Calculated properties

Formula; Symmetry; Method; Result
intermetallic Ca6Ir2Ag; Immm; r2SCAN; ρλ along the worst axis 36.5 ×10⁻¹⁶ Ω m²
CaCoPt2Si2 (calcium cobalt platinum silicide); Cmmm; r2SCAN; ρλ along the worst axis 28.6 ×10⁻¹⁶ Ω m²
4Hc-tantalum diselenide; -; r2SCAN+rVV10; "ρλ along the worst axis 167 ×10⁻¹⁶ Ω m²; spin polarization P of the electric current 16 %"
SrCuMnTe3; Cmcm; r2SCAN+rVV10; "ρλ along the worst axis 51.8 ×10⁻¹⁶ Ω m²; spin polarization P of the electric current 82 %"
Y2PdTe (yttrium palladium telluride); Cmcm; r2SCAN+rVV10; ρλ along the worst axis 56.6 ×10⁻¹⁶ Ω m²
intermetallic La5Pd2Bi; I4/mcm; r2SCAN; "ρλ along the worst axis 38.1 ×10⁻¹⁶ Ω m²; spin polarization P of the electric current -3 %"
intermetallic YZn12; I4/mmm; r2SCAN; ρλ along the worst axis 20.5 ×10⁻¹⁶ Ω m²
intermetallic Pd3Cu2Ag; P4/mmm; r2SCAN; ρλ along the worst axis 13.8 ×10⁻¹⁶ Ω m²
Ti2IrN (titanium iridium nitride); R-3m; r2SCAN; ρλ along the worst axis 19.3 ×10⁻¹⁶ Ω m²
CoPt2S4 (cobalt platinum sulfide); Imma; r2SCAN; ρλ along the worst axis 24.5 ×10⁻¹⁶ Ω m²
Sr3Cu2P4 (strontium copper phosphide); C2/m; r2SCAN; ρλ along the worst axis 310 ×10⁻¹⁶ Ω m²
intermetallic Ti2Pd3Ag; P4mm; r2SCAN; ρλ along the worst axis 30.2 ×10⁻¹⁶ Ω m²